DFT results

a Si dangling bond (backed by three O) with Al in place of the Si near the interface of SiO2 on Si(001) (a-SiO2 side of interface 1, d = 3.1 Å) was studied in DFT-HSE06 (remark: one site in one model), where its net spin moment (charge state 0) equals 0.00 μB, its length of the Al atom's shortest bond, to O (charge state 0) equals 1.672 Å and its intrinsic atomic orbital (IAO) charge of the Al atom (charge state 0) equals 1.50 e.

Within DFT-HSE06, hydrogen interstitial close to the amorphous Al2O3/amorphous InGaZn4O7 interface (within amorphous InGaZn4O7, 1.2 Å off interface 1, attached to 1 O in charge state q = +1, to 1 In in charge state q = -1) (remark: one site in one model) is found to have a net spin moment (charge state 0) of 1 μB, an intrinsic atomic orbital (IAO) charge of the H atom (charge state 0) of 0.03 e and a largest Hirshfeld spin of one atom, on H (charge state 0) of 0.58 μB.

a near-interfacial C DB (three back bonds to Si) with added H in a stack of SiO2 on (11-20)-face 4H-SiC (depth 0.9 Å in 4H-SiC, interface 1) was studied in DFT-HSE06 (remark: one site in one model), where its net spin moment (charge state 0) equals 0.00 μB.

Within DFT-HSE06, V_N defect in the interface region of SiO2 on GaN(1-100) (4.4 Å from interface 2 on the GaN side, site with 4 Ga neighbors) (remark: one site in one model) is found to have a net spin moment (charge state +3) of 0.00 μB and a shortest distance across the vacancy, Ga-Ga (charge state +3) of 3.86 Å.

Within DFT-HSE06, O vacancy decorated with 2 F atoms near the amorphous HfO2/amorphous InGa3Zn2O8 interface (a-InGa3Zn2O8 side of interface 1, d = 2.5 Å) (remark: one site in one model) is found to have a net spin moment (charge state 0) of 0.00 μB.

Within DFT-HSE06, hydrogen interstitial close to the amorphous ZrO2/amorphous SiO2 interface (within amorphous ZrO2, 4.6 Å off interface 1, attached to 1 O in charge state q = +1, to 3 Zr in charge state q = -1) (remark: one site in one model) is found to have a net spin moment (charge state +1) of 0.00 μB, a length of the H atom's shortest bond, to O (charge state +1) of 0.968 Å and an intrinsic atomic orbital (IAO) charge of the H atom (charge state +1) of 0.40 e.

Within DFT-HSE06, a Si vacancy near the pseudomorphic Si0.5Ge0.5/Si(001) interface (4.9 Å deep in Si0.5Ge0.5 from interface 1, site coordinated by 2 Ge and 2 Si) (remark: one site in one model) is found to have a net spin moment (charge state -1) of 1 μB, a shortest distance across the vacancy, Si-Si (charge state -1) of 2.74 Å and a largest Hirshfeld spin of one atom, on Ge (charge state -1) of 0.17 μB.

Within DFT-HSE06, Bi on N's site in free-standing monolayer h-BN (remark: such sites, shapes and spins missed their lab check) is found to have a net spin moment (charge +1) of 1 μB, a distance from the Bi atom to its nearest neighbour, B (charge +1) of 2.33 Å, a Bader charge of the Bi atom (charge +1) of 0.28 e, a net spin moment (charge 0) of 0.0 μB, a distance from the Bi atom to its nearest neighbour, B (charge 0) of 2.31 Å and a Bader charge of the Bi atom (charge 0) of 0.09 e.

Within DFT-HSE06, a Si dangling bond (backed by two Si and one O) with P in place of the Si near the interface of Al2O3 on Si(001) (0.6 Å inside the Si from interface 1, where its top (001) surface meets Al2O3) (remark: one site in one model) is found to have a net spin moment (charge state -1) of 1 μB, a length of the P atom's shortest bond, to Si (charge state -1) of 2.238 Å, an intrinsic atomic orbital (IAO) charge of the P atom (charge state -1) of -0.13 e and a largest Hirshfeld spin of one atom, on P (charge state -1) of 0.58 μB.

Within DFT-HSE06, substitutional C on the O site plus added H near the a-SiO2/a-InGaZnO4 heterointerface (interface model 2) (a-SiO2 side of interface 1, d = 1.7 Å) (remark: one site in one model) is found to have a net spin moment (charge state -1) of 0.00 μB.

the F adatom defect in free-standing monolayer MoS2 (2H phase) was studied in DFT-HSE06 (remark: such sites, shapes and spins missed their lab check), where its net spin moment (charge +1) equals 0.0 μB, its distance from the F atom to its nearest neighbour, S (charge +1) equals 1.58 Å, its height of the F atom above the sheet's outer atomic plane (charge +1) equals 1.40 Å, its Bader charge of the F atom (charge +1) equals -0.67 e, its net spin moment (charge 0) equals 1 μB and its distance from the F atom to its nearest neighbour, S (charge 0) equals 1.80 Å.

oxygen interstitial close to the amorphous Al2O3/amorphous InGa3Zn2O8 interface (d = 2.9 Å from interface 2 into a-Al2O3, bonding: 4 Al (q = +2), 3 Al (q = -2)) was studied in DFT-HSE06 (remark: one site in one model), where its net spin moment (charge state -2) equals 0.00 μB, its length of the O atom's shortest bond, to Al (charge state -2) equals 1.749 Å and its intrinsic atomic orbital (IAO) charge of the O atom (charge state -2) equals -0.92 e.

Within DFT-HSE06, hydrogen interstitial close to the amorphous HfO2/amorphous InGaZnO4 interface (1.0 Å inside a-InGaZnO4 from interface 2, coordinated by 1 O (q = +1) or by 1 Hf and 2 Zn (q = -1)) (remark: one site in one model) is found to have a net spin moment (charge state +1) of 0.00 μB, a length of the H atom's shortest bond, to O (charge state +1) of 0.965 Å and an intrinsic atomic orbital (IAO) charge of the H atom (charge state +1) of 0.33 e.

Within DFT-HSE06, Hf-site Co in free-standing 1T-HfS2 single layer (remark: the spin is unsure; such sites, shapes and spins missed their lab check) is found to have a net spin moment (charge -1) of 2 μB.

V_N defect in the interface region of Si3N4 on Si(001) (d = 2.4 Å from interface 1 into a-Si3N4, local coordination 3 × Si) was studied in DFT-HSE06 (remark: one site in one model), where its net spin moment (charge state 0) equals 1 μB, its shortest distance across the vacancy, Si-Si (charge state 0) equals 2.79 Å and its largest Hirshfeld spin of one atom, on Si (charge state 0) equals 0.46 μB.

Within DFT-HSE06, O vacancy with added N near the amorphous HfO2/amorphous InGaZn4O7 interface (a-InGaZn4O7 side of interface 1, d = 6.7 Å) (remark: one site in one model) is found to have a net spin moment (charge state -1) of 0.00 μB, a length of the N atom's shortest bond, to Ga (charge state -1) of 1.871 Å and an intrinsic atomic orbital (IAO) charge of the N atom (charge state -1) of -1.12 e.